rhombohedral chromium trichloride, 2D slab, thickness 1 layer by DFT-HSE06 -> electron affinity 4.46 eV
In4GaP4Sb (space group Imm2), (100) face, 8.4 Å thick film by DFT-r2SCAN -> electron affinity 3.90 eV
Cd2Zn3S2Se3 (space group Imm2), (100) surface, 8.0 Å film by DFT-PBEsol -> electron affinity 4.07 eV
KHBr2 (space group I4/mcm), (100) face, 7.3 Å thick film by DFT-r2SCAN -> electron affinity 1.73 eV
silver aluminum oxide (space group I-42d), (110) face, 7.0 Å thick film by DFT (LDA) -> electron affinity 4.83 eV
protactinium tetrachloride (space group I41/amd), (001) face, 13.1 Å thick film by DFT-HSE06 -> electron affinity 4.02 eV
silver copper sulfide (space group Pnma), (100) face, 7.9 Å thick film by DFT-PBEsol -> electron affinity 3.50 eV
NiAs-type MgSe (space group P63/mmc), (10-10) surface, 10.0 Å film by DFT (LDA) -> electron affinity 4.33 eV